[GAM] AsAu2RbS4 (space group No. 23), (100) surface plane, 9.3 Å film: surface energy = 0.23 J/m²
[LDA] TiMnIrSn (space group F-43m), neutral Ir-on-Sn antisite, 32-atom cell: calculated gap between filled and empty levels = 0.000 eV
[PBEsol] Ca4Ga3Mg (space group No. 123), point defect Ge_Ga (site 1 of 3), 1 in 12: substitution energy = -0.35 eV
[HSE06] Mg2Ir5ZnB2 (space group P4/mbm), Cu substituting for Ir (14-fold site), 1 in 20 (remark: doubtful: it includes the strain energy of another functional's geometry): substitution energy = 0.73 eV
[r2SCAN+D3(BJ)] AsPSe3 (space group No. 12) (remark: doubtful: the cell and its end members may not have kept one structure): energy of mixing from P2Se3 and As2Se3 in the C2/m structure = 7.980 meV/atom
[HSE06] Ag2AsBa2Sb (space group No. 187), point defect Te_As, 1 in 4: substitution energy = -0.11 eV
[HSE06] rutile SnO2 (space group P42/mnm), Be substituting for Sn, 1 in 16: lattice constant a = 4.784 Å, lattice constant c = 3.155 Å, mean distance from the doped site to its 6 nearest neighbours = 2.179 Å, change in volume per atom = 0.144 %
[PBEsol] Au2GaMg3Y3 (space group No. 189), (10-10) surface plane, 13.1 Å film: calculated band gap = 0.00 eV
[rev-vdW-DF2] GeLa2Rh3 (space group No. 194), (10-10) surface plane, 9.7 Å film (remark: doubtful: it includes the strain energy of another functional's geometry): surface energy = 1.42 J/m²
[PBEsol] Sc2Zn2Zr3 (space group No. 160), (11-20) surface plane, 11.9 Å film: density of states within about 0.2 eV of the Fermi level = 1.082 states/eV per atom
[HISS] Ca2PdCuAl4 (space group Amm2), (010) surface, 6.2 Å film (remark: doubtful: it includes the strain energy of another functional's geometry): surface energy = 1.30 J/m²
[vdW-DF] B2IrPt2 (space group No. 12) (remark: doubtful: it includes the strain energy of another functional's geometry): formation energy = -0.14 eV per atom
[r2SCAN+SOC] CCdN2 (space group No. 166), point defect Zn_Cd, 1 in 8 (remark: doubtful: it includes the strain energy of another functional's geometry): substitution energy = -0.09 eV
[HISS] chalcopyrite AlLiTe2, (110) surface plane, 6.7 Å film: calculated band gap = 2.86 eV
[LDA] Al4Ga3N7 (space group No. 8), point defect Fe_Ga (site 3 of 3), 1 in 6: net spin moment of the cell = 5 μB, largest spin moment on one atom = 3.869 μB
[LDA] CaP2Zr (space group No. 160), (11-20) surface plane, 5.7 Å film: ionization potential = 4.26 eV
[PBEsol] Tl2TeCl2Br4 (space group C2/m), (001) surface, 12.1 Å film: surface energy = 0.06 J/m²
[PBEsol] Ag3CuGe2Se8Zn2 (space group No. 5): formation energy = -0.27 eV per atom
[r²SCAN] MgN2Zn2 (space group No. 164), (10-11) surface plane, 12.8 Å film: electron affinity = 3.26 eV
[PBEsol] rutile O2Ti, point defect Cr_Ti, 1 in 8: net spin moment of the cell = 2 μB, largest spin moment on one atom = 1.587 μB
[HSE06] Cr3Pt3Au2 (space group Cmmm) (remark: not the ground state): volume = 15.8 Å³ per atom
[PBEsol] S2Si, (010)-oriented film, about 12 Å thick, with Se for the outermost S: ionization potential = 6.26 eV
[MS0] AuHfZn4 (space group No. 191): density of states within about 0.2 eV of the Fermi level = 0.344 states/eV per atom
[r²SCAN] clinopyroxene CaZnGe2O6 (space group C2/c), (001) surface, 10.5 Å film: surface energy = 0.94 J/m²
[rVV10] MoS3TeV (space group No. 187), point defect W_Mo (next to 6 S), 1 in 6: density of states within about 0.4 eV of the Fermi level = 0.392 states/eV per atom, spin polarisation near the Fermi level = -28.35 %, net spin moment of the cell = 4.605 μB, largest spin moment on one atom = 0.719 μB
[optB88-vdW] NbMoSe3Te (space group P-3m1), S substituting for Se (site 3 of 3), 1 in 18 (remark: doubtful: it includes the strain energy of another functional's geometry): substitution energy = -0.52 eV
[MACE-MPA-0 (machine-learned potential)] As3Ir2La2PRu2 (space group No. 5) (remark: doubtful: it relaxed to a cell whose proportions differ from the given one's by over 8%): highest zone-centre vibration of the computed cell = 336.3 cm⁻¹, energy of mixing from LaRuIrAs2 and LaRuIrP2 in the I-4m2 structure = -16.21 meV/atom
[OFR2] Ga8SSe3Te4 (space group No. 1), point defect I_Se (site 2 of 3), 1 in 6: calculated gap between filled and empty levels = 0.000 eV
[HSE12] CaO6V2 (space group No. 15), (110) surface plane, 14.0 Å film (remark: doubtful: it includes the strain energy of another functional's geometry): surface energy = 0.39 J/m²
[LDA] Mn2NiPt6 (space group No. 69), (001) surface plane, 11.6 Å film (remark: not the ground state): net magnetic moment = 0.89 μB per atom
[HISS] Mo5Ta4Ti (space group No. 123): density of states within about 0.2 eV of the Fermi level = 0.814 states/eV per atom
[PBEsol] PdPt2Zn3Zr3 (space group No. 189): calculated band gap = 0.00 eV